Simulation summary

transition-state theory on r²SCAN+rVV10 gives WCl5 adsorbed on a full inhibitor layer of acetylacetone (enol) (bound by Hacac + NH2* → C5H7O2* + NH3; 3.4 per nm²) on amorphous Si3N4 surface with 4.3 NH2 nm⁻² and 4.3 NH nm⁻² (1.16 nm² surface unit cell, gas-phase pressure of 10 Pa) (remark: not checked against measurements; one patch of a glass that a learned potential made; the slab has a lower form; with estimated vibrations) a log10 of the equilibrium fractional coverage by the intact molecule, ignoring reactions (400 °C) of -2.3.